DFT results

Task: estimate the DFT-r2SCAN result for a zirconium-on-tantalum substitution (Zr_Ta) in TaNb5As2P4 [#1] (substitution level 1/4).
Answer: lattice constant a 3.383 Å, lattice constant b 3.384 Å, lattice constant c 17.54 Å, mean distance from the doped site to its 6 nearest neighbours 2.612 Å and change in volume per atom 0.750 %

Q: What does DFT-PBEsol give for a neutral copper vacancy (V_Cu) (site 3 of 3) in PtCu3 intermetallic [#12] (calculated in a cell of 32 atoms)?
A: The density of states within about 0.4 eV of the Fermi level is 0.368 states/eV per atom.

Q: What does DFT-PBEsol give for an indium-on-aluminum substitution (In_Al) in titanium aluminum boride (Ti3AlB4) [#47] (substitution level 1/4)?
A: The density of states within about 0.4 eV of the Fermi level is 0.455 states/eV per atom.

Q: What does HSEsol+SOC give for InGa3PAs3(11-20) [#160] (8.1 Å slab)?
A: The ionization energy is 5.45 eV.

Q: What does DFT-HSE06 give for a vanadium-on-niobium substitution (site 1 of 2) in titanium niobium nitride (Ti5Nb3N8) [#2] (substitution level 1/6) (remark: doubtful: the cell isn't fully relaxed)?
A: The density of states within about 0.4 eV of the Fermi level is 0.318 states/eV per atom, the spin polarisation near the Fermi level is -0.89 %, the net spin moment of the cell is 1.455 μB and the largest spin moment on one atom is 1.857 μB.

Task: estimate the DFT-r2SCAN result for a rhenium-on-tantalum substitution (Re_Ta) in tantalum diboride [#164] (substitution level 1/18).
Answer: substitution energy 2.84 eV

Task: estimate the HISS result for Ba substituting for Sr in Sr2RuTlO6 [C2/m] (1 in 6) (remark: not the ground state).
Answer: calculated widest gap near the Fermi level 2.703 eV, calculated gap between filled and empty levels 2.703 eV, net spin moment of the cell 9 μB and largest spin moment on one atom 1.948 μB

Q: What does HSEsol+SOC give for VNiGa intermetallic [#194]?
A: The calculated band gap is 0.00 eV.